DFT results

crystal  space group  functional  result
MgNb2Pd9  P4/mmm, no. 123  r²SCAN  Nb–Pd nearest-neighbor distance 2.68 Å; distance between nearest palladium atoms 2.75 Å; Mg–Pd nearest-neighbor distance 2.78 Å
CuPuCl4  C2/c  r2SCAN+rVV10  effective valence band density of states (300 K) 1.2e+21 cm⁻³; energy separation to the next valence band of the same spin 0.00 eV; separation of the valence-band edges of the two spin channels 0.44 eV
CuFeBr4  C2221  r2SCAN+U+rVV10  cell volume per atom 28.3 A^3/atom
Sc3OsAl3Si2  P-62m, no. 189  r²SCAN  Os–Al nearest-neighbor distance 2.57 Å; Al–Si nearest-neighbor distance 2.58 Å; Sc–Os nearest-neighbor distance 2.80 Å
Hf2ZrInN  P4/mmm  r²SCAN  number of electrons in occupied 5d states per Hf atom 2.8; occupied Hf 5d band centre relative to EF -2.64 eV; number of electrons in occupied 4d states per Zr atom 3.0; occupied Zr 4d band centre relative to EF -2.14 eV; number of electrons in occupied 5s states per In atom 1.1; occupied In 5s band centre relative to EF -6.82 eV
K2AcBiTe4  P2/m, no. 10  HSE06  calculated bandgap energy 2.04 eV
Ta2Ni3Si  R-3m, no. 166  r²SCAN  volume-normalized absorption cross section of a small nanosphere in water (400–700 nm) 14 μm²/μm³; volume-normalized absorption cross section of a small nanosphere in water (700–1350 nm) 4.3 μm²/μm³
Cs2BiInBr6  P2_1/c, no. 14  HSE06  calculated minimum direct band gap 1.48 eV; calculated SOC-corrected band gap 0.47 eV; calculated direct gap Eg,dir with spin-orbit coupling included 0.47 eV